Simulation summary

[r2SCAN] Al3CuIr2Zr2Hf (Amm2): mean atomic volume = 16.9 Å3/atom
[r2SCAN+rVV10] MoCu2Se4 (P-42m): me* = 1.10 m0